Simulation summary

Calculations on orthorhombic Mo₄CaBaO₈ in Amm2, #38 with HISS+SOC yield a theoretical band gap of 0.0 eV.
Calculations on BaHfSb2O8 in C2/m (on the lattice of BaHfAs2O8) with GW (G₀W₀@r²SCAN) yield a theoretical band gap of 4.7 eV.
With PBEsol, we obtain for monoclinic NaTe in C2/m, #12 a theoretical band gap of 0.2 eV.
With LDA, we obtain for orthorhombic Al₂In₂AsSb₃ in Pmm2, #25 (remark: doubtful: the gap is so narrow that the bands may be crossed or inverted) a theoretical band gap of 0.1 eV.
With r²SCAN+D3(BJ), we obtain for Ti6Al3CN2 in C2/m a theoretical band gap of 0.0 eV.
With HSE06, we obtain for monoclinic GaInNSb in P2₁/m, #11 a theoretical band gap of 0.0 eV.
Calculations on rhombohedral AgYOTe in R-3m, #166 with DSH+SOC yield a theoretical band gap of 0.8 eV.
Calculations on Ga5P2As2Sb in R3m with r2SCAN (remark: doubtful: the gap is so narrow that the bands may be crossed or inverted) yield a theoretical band gap of 0.1 eV.